Simulation summary

PET-OMAD-S (machine-learned potential) gives In₂Ga₂AlAs₅ (indium gallium aluminum arsenide) [Imm2] a bulk modulus B of 60 GPa. MACE-MPA-0 (machine-learned potential) gives intermetallic Co₆Pd [C2/m] a bulk modulus B of 190 GPa. DFT (PBEsol) gives ordered Si₀.₅Ge₀.₁₂₅Sn₀.₃₇₅ [P2] a bulk modulus B of 65 GPa. PET-OMAD-S (machine-learned potential) predicts that HfWN₂ (hafnium tungsten nitride) [P6̄m2] has a bulk modulus B of 292 GPa. DFT (PBEsol) predicts that Ga4C3 [R-3m] has a bulk modulus B of 147 GPa. PET-MAD-S 1.6 (machine-learned potential) predicts that Mg₃Cd₄Hg₂Zn₃S₁₂ [P31m] has a bulk modulus B of 61 GPa. DFT-LDA predicts that ordered CdTe₀.₂₅Se₀.₇₅ [P4̄3m] has a bulk modulus B of 54 GPa. MACE-MPA-0 (machine-learned potential) predicts that InGa₃PAs₂Sb [Pmm2] has a bulk modulus B of 58 GPa. PET-OMat-S (machine-learned potential) gives HfTiMo₂Si₄ (hafnium titanium molybdenum silicide) [C2/m] a bulk modulus B of 158 GPa. PET-OMAD-S (machine-learned potential) gives ordered Sc₀.₇₅Al₀.₂₅N [Pm3̄m] a bulk modulus B of 214 GPa. MACE-MPA-0+D3(BJ) (machine-learned potential) gives Ti₄Ni₄SiGe₃ [P4̄3m] a bulk modulus B of 152 GPa. DFT (PBEsol) gives Sc₂AsPO₈ [I4̄m2] a bulk modulus B of 160 GPa. PET-OMAD-S (machine-learned potential) gives ordered Cd₀.₅Hg₀.₅S [P4̄m2] a bulk modulus B of 59 GPa. PET-OMat-S (machine-learned potential) gives Fe₂NiNO [I4mm] (remark: doubtful: it relaxed to a cell whose proportions differ from the given one's by over 8%) a bulk modulus B of 98 GPa. DFT (PBEsol) gives In₃Al₂GaP₃As₃ [Cm] a bulk modulus B of 69 GPa. PBE+D3(BJ) predicts that TiSnF₈ (titanium tin fluoride) [Cmmm] has a bulk modulus B of 48 GPa. MACE-MPA-0 (machine-learned potential) predicts that Be3Zn3Se3TeS2 [P31m] has a bulk modulus B of 66 GPa. SevenNet-l3i5+D3(BJ) (machine-learned potential) gives Cd₃F₂Br₄ [I4/mmm] a bulk modulus B of 29 GPa. MACE-MPA-0 (machine-learned potential) gives YNbO4 [P2/c] a bulk modulus B of 143 GPa. DFT-LDA predicts that Ga3PAsSb [Imm2] has a bulk modulus B of 71 GPa. SevenNet-0 (machine-learned potential) predicts that Mg₂CdZn₃O₆ (magnesium cadmium zinc oxide) [R3] has a bulk modulus B of 118 GPa. DFT (PBE) gives SnGeSi₁₀ [Cm] a bulk modulus B of 80 GPa. DFT (PBEsol) gives WIrO₄ (tungsten iridium oxide) [Cmmm] a bulk modulus B of 299 GPa. PET-MAD-S 1.6 (machine-learned potential) predicts that Hg2ZnTe3 [Cc] has a bulk modulus B of 42 GPa. DFT (PBEsol) predicts that ordered Cd₀.₂₅Mg₀.₇₅Te [Pm] has a bulk modulus B of 37 GPa. DFT (PBE) predicts that TaVN₂ (tantalum vanadium nitride) [P6̄m2] has a bulk modulus B of 324 GPa. CHGNet 0.3.0 (machine-learned potential) gives Cd2V2O7 [C2/m] a bulk modulus B of 71 GPa. rigid-ion Morse (force field) predicts that BaSrTiSnO₆ [I4̄] (remark: doubtful) has a bulk modulus B of 160 GPa. DFT (PBEsol) gives GaAl₃Sb₂As₂ [Pm] a bulk modulus B of 61 GPa. DFT (PBE) predicts that intermetallic K₅Ca₂Bi₃ [I4/mmm] has a bulk modulus B of 16 GPa. MACE-MPA-0 (machine-learned potential) predicts that intermetallic Ni₄Fe₃Pt [I4/mmm] has a bulk modulus B of 206 GPa. EAM (force field) gives PdPt2Au2Ag [Amm2] a bulk modulus B of 182 GPa.